First-principles data

With r2SCAN meta-GGA, we obtain for SrCa₂AsN (P4/mmm) an ion-clamped dielectric constant of 8.01, a refractive index n of 2.83, an optical birefringence of 0.180, a reflectivity below the band gap of 0.228, an α_el of 19.2 Å³ per formula unit and a maximum polar LO phonon wavenumber of 443 cm^-1.